Compound  Space group  Case  Functional  Remark  Result
monoclinic Ga1 H1 K1  C2/m  -  HSE06  doubtful: the run may have ended in a false, metastable or unconverged electronic or spin state  calculated gap between filled and empty levels 0.044 eV
monoclinic Cu2 S3 Si1  Cm  Cl_S (next to 3 Cu and 1 Si), 1 in 18  r2SCAN+rVV10  -  net spin moment of the cell 1 μB; largest spin moment on one atom 0.204 μB
TaNbMoAl9  Cm  -  HISS  -  density of states within about 0.4 eV of the Fermi level 0.097 states/eV per atom; spin polarisation near the Fermi level 11.41 %; largest spin moment on one atom 0.619 μB
hexagonal Mo1 Ni3 Pt3  P6_3/m  (0001) slab, 6.4 Å film  PBEsol  -  work function 5.42 eV